Simulation summary

Cu3ZnGe in R-3m
functional: DFT (r2SCAN)
reflectance (450 nm): 64 %
reflectance (550 nm): 71 %
reflectance (633 nm): 76 %
reflectance (650 nm): 77 %